* Sr2CuP2O8 (space group C2/m), (001) surface, 12.6 Å film: r2SCAN+D3(BJ)-ATM (remark: not the ground state) ionization potential 5.93 eV